Simulation summary

borosilicate glass (BSG) with 4 B atoms per 15 Si atoms (Si₃₀B₈O₇₂ cell), reaction Si-O + H2 → Si-H + H-O of one molecule with one Si-O bond, at one 1.63 Å bond picked for a low transition state and for a low product, with the attacked Si bonded to 4 O, and the leaving O to 1 B and 1 Si at an angle of 137° to the bond | transition-state theory on r2SCAN+rVV10 (remark: not checked against measurements; the glass is a bond-switching model; may be several orders of magnitude too high; no tunnelling or back reaction) | common logarithm of the rate constant in s⁻¹ at T = 25 °C, given a molecule neighboring the bond: -22.2 | log₁₀ of the pseudo-first-order rate constant per bond in s⁻¹, in equilibrium with gas at 1 bar and 25 °C: -29.9
outward diffusive transport of F at the mixed Al–Co termination of CoAl(110), the most weakly bound atom of an adsorbed layer of 4.4 F atoms/nm² (3 per cell), with the others left on the surface, from its most stable site up to 2.15 Å deep to that on the surface | RPBE + harmonic transition-state theory on rescaled rev-vdW-DF2 geometries and vibrations (remark: not checked against measurements) | lg(k/s⁻¹) at 200 °C: 12.6 | lg(k/s⁻¹) at 300 °C: 12.7 | lg(k/s⁻¹) at 400 °C: 12.7
inward diffusion of O at the Si-terminated hexagonal MoSi2(10-11) surface, the most weakly bound atom of an adsorbed layer of 5.6 O atoms/nm² (4 per cell), with the others left on the surface, from its most stable site on the surface to that up to 2.15 Å deep | RPBE + harmonic transition-state theory on rescaled rev-vdW-DF2 geometries and vibrations (remark: not checked against measurements; rough, as the saddle is mainly a motion of other atoms; the saddle leads to a state with a displaced host atom) | lg(k/s⁻¹) at 200 °C: -9.8 | lg(k/s⁻¹) at 300 °C: -5.7 | lg(k/s⁻¹) at 400 °C: -2.8
outward C diffusion at the (0001) facet of ferromagnetic Co, 2.1 C atoms/nm², from its most stable site 2.15 to 4.3 Å deep to that up to 2.15 Å deep | RPBE + harmonic transition-state theory on rescaled rev-vdW-DF2 geometries and vibrations (remark: the same calculation in rev-vdW-DF2 missed its lab check; a lower route may have been missed) | lg(k/s⁻¹) at 200 °C: -5.4 | lg(k/s⁻¹) at 300 °C: -2.2 | lg(k/s⁻¹) at 400 °C: 0.1
SiOₓ glass (x = 1.5, simulated as Si₄₄O₆₆), reaction Si-O + H2 → Si-H + H-O of one molecule with one Si-O bond, at one 1.6 Å bond picked as typical, with the attacked Si bonded to 4 O, and the leaving O to 2 Si at an angle of 156° to the bond | transition-state theory on r2SCAN+rVV10 (remark: not checked against measurements; the glass is a bond-switching model; may be several orders of magnitude too high; the attacked bond doesn't fully break; a higher saddle may lie on the way; no tunnelling or back reaction) | common logarithm of the rate constant in s⁻¹ at T = 25 °C, given a molecule neighboring the bond: -27.1 | log₁₀ of the pseudo-first-order rate constant per bond in s⁻¹, in equilibrium with gas at 1 bar and 25 °C: -37.4
inward migration of atomic oxygen at the (101̄0) surface of ruthenium, the most weakly bound atom of an adsorbed layer of 10.1 O atoms/nm² (7 per cell), with the others left on the surface, from its most stable site up to 2.15 Å deep to that 2.15 to 4.3 Å deep | r2SCAN+rVV10 + harmonic transition-state theory on rescaled rev-vdW-DF2 geometries and vibrations (remark: not checked against measurements; the saddle leads to a state with another adatom moved) | lg(k/s⁻¹) at 200 °C: -9.4 | lg(k/s⁻¹) at 300 °C: -5.4 | lg(k/s⁻¹) at 400 °C: -2.7
amorphous-phase As₂Se₃, reaction Se-Se + HCl → Se-Cl + H-Se of one molecule with one Se-Se bond, at one 2.33 Å bond picked as typical, with the attacked Se bonded to 1 Se and 1 As, and the leaving Se to 1 Se and 1 As at an angle of 108° to the bond | transition-state theory on r2SCAN+rVV10 (remark: not checked against measurements; a learned potential made the glass; may be several orders of magnitude too high; the highest of 2 saddles; a higher saddle may lie on the way; no tunnelling or back reaction) | common logarithm of the rate constant in s⁻¹ at T = 25 °C, given a molecule neighboring the bond: -9.8 | log₁₀ of the pseudo-first-order rate constant per bond in s⁻¹, in equilibrium with gas at 1 bar and 25 °C: -12.3
inward diffusion of H at the Si-terminated TaSi2(10-12) surface, the most weakly bound atom of an adsorbed layer of 9.8 H atoms/nm² (10 per cell), with the others left on the surface, from its most stable site on the surface to that up to 2.15 Å deep, no tunneling | rev-vdW-DF2 + harmonic transition-state theory (remark: not checked against measurements; metastable, as a structure with another adatom moved lies lower) | lg(k/s⁻¹) at 200 °C: 0.9 | lg(k/s⁻¹) at 300 °C: 3.0 | lg(k/s⁻¹) at 400 °C: 4.6
amorphous-phase HfSiO₄, reaction Si-O + CH3OH → Si-OCH3 + H-O of one molecule with one Si-O bond, at one 1.62 Å bond picked as typical, with the attacked Si bonded to 4 O, and the leaving O to 2 Si at an angle of 133° to the bond | transition-state theory on r2SCAN+rVV10 (remark: not checked against measurements; a learned potential made the glass; the search is unsure in glasses with a metal; no tunnelling or back reaction) | common logarithm of the rate constant in s⁻¹ at T = 400 °C, given a molecule neighboring the bond: 7.8 | log₁₀ of the pseudo-first-order rate constant per bond in s⁻¹, in equilibrium with gas at 1 bar and 400 °C: -10.5 | common logarithm of the rate constant in s⁻¹ at T = 900 °C, given a molecule neighboring the bond: 10.0 | log₁₀ of the pseudo-first-order rate constant per bond in s⁻¹, in equilibrium with gas at 1 bar and 900 °C: -4.7
B migration toward the surface in the Al-terminated γ-TiAl(110) slab, indices of the four-atom cell, 1.5 B atoms/nm², from its most stable site up to 2.15 Å deep to that on the surface | r2SCAN+rVV10 + harmonic transition-state theory on rescaled rev-vdW-DF2 geometries and vibrations (remark: not checked against measurements; the slab may have a lower magnetic state) | lg(k/s⁻¹) at 200 °C: -6.8 | lg(k/s⁻¹) at 300 °C: -3.3 | lg(k/s⁻¹) at 400 °C: -0.8
diffusion of subsurface H toward the Si-terminated PtSi(011) surface, axes b < a < c, the most weakly bound atom of an adsorbed layer of 10.1 H atoms/nm² (8 per cell), with the others left on the surface, from its most stable site 2.37 to 4.73 Å deep to that up to 2.37 Å deep, no tunneling | r2SCAN+rVV10 + harmonic transition-state theory on rescaled rev-vdW-DF2 geometries and vibrations (remark: not checked against measurements) | lg(k/s⁻¹) at 200 °C: 9.9 | lg(k/s⁻¹) at 300 °C: 10.4 | lg(k/s⁻¹) at 400 °C: 10.8
inward migration of B at Si-terminated MnP-type RhSi(011), axes b < a < c, 1.3 B atoms/nm², from its most stable site on the surface to that up to 2.15 Å deep | BEEF-vdW + harmonic transition-state theory on rescaled rev-vdW-DF2 geometries and vibrations (remark: not checked against measurements) | lg(k/s⁻¹) at 200 °C: 6.6 | lg(k/s⁻¹) at 300 °C: 7.6 | lg(k/s⁻¹) at 400 °C: 8.4
outward diffusion of B at the stepped Rh(211) surface, 1.4 B atoms/nm², from its most stable site 2.15 to 4.3 Å deep to that up to 2.15 Å deep | r2SCAN+rVV10 + harmonic transition-state theory on rescaled rev-vdW-DF2 geometries and vibrations (remark: not checked against measurements; the slab may have a lower magnetic state) | lg(k/s⁻¹) at 200 °C: -7.4 | lg(k/s⁻¹) at 300 °C: -3.8 | lg(k/s⁻¹) at 400 °C: -1.2
outward diffusion of F at the Si/Ti-terminated Ti5Si3(0001) surface, the most weakly bound atom of an adsorbed layer of 4.2 F atoms/nm² (2 per cell), with the others left on the surface, from its most stable site up to 2.15 Å deep to that on the surface | rev-vdW-DF2 + harmonic transition-state theory (remark: not checked against measurements; run without spin, though it may be magnetic; the saddle leads to a state with another adatom moved) | lg(k/s⁻¹) at 200 °C: 3.0 | lg(k/s⁻¹) at 300 °C: 4.6 | lg(k/s⁻¹) at 400 °C: 5.8
inward migration of atomic fluorine at the (111) surface of molybdenum, the most weakly bound atom of an adsorbed layer of 5.8 F atoms/nm² (3 per cell), with the others left on the surface, from its most stable site up to 2.15 Å deep to that 2.15 to 4.3 Å deep | RPBE + harmonic transition-state theory on rescaled rev-vdW-DF2 geometries and vibrations (remark: not checked against measurements) | lg(k/s⁻¹) at 200 °C: 9.5 | lg(k/s⁻¹) at 300 °C: 10.1 | lg(k/s⁻¹) at 400 °C: 10.4
amorphous-phase GeS₂, reaction Ge-S + H2S → Ge-SH + H-S of one molecule with one Ge-S bond, at one 2.22 Å bond picked as typical, with the attacked Ge bonded to 4 S, and the leaving S to 2 Ge at an angle of 106° to the bond | transition-state theory on r2SCAN+rVV10 (remark: not checked against measurements; a learned potential made the glass; may be several orders of magnitude too high; no tunnelling or back reaction) | common logarithm of the rate constant in s⁻¹ at T = 25 °C, given a molecule neighboring the bond: -10.1 | log₁₀ of the pseudo-first-order rate constant per bond in s⁻¹, in equilibrium with gas at 1 bar and 25 °C: -11.6
gas-phase reaction Al(CH3)I2 → AlI + CH3I | transition-state theory on ωB97M(2)//PBE0-D3(BJ) with Lindemann falloff (remark: the same calculation in ωB97M-V missed its lab check on main-group rates; the program warned about an electronic state) | lg(k/s⁻¹) at 300 °C in 100 Pa of N₂: -22.4
amorphous WO3, reaction W-O + NH3 → W-NH2 + H-O of one molecule with one W-O bond, at one 1.69 Å bond picked as typical, with the attacked W bonded to 6 O, and the leaving O to 1 W | transition-state theory on r2SCAN+rVV10 (remark: not checked against measurements; a learned potential made the glass; other bonds change too; its cells are open ones, with large voids; may be several orders of magnitude too high; the search is unsure in glasses with a metal; includes the molecule's move from another atom, where it may react more easily; the attacked bond doesn't fully break; no tunnelling or back reaction) | common logarithm of the rate constant in s⁻¹ at T = 25 °C, given a molecule neighboring the bond: -22.3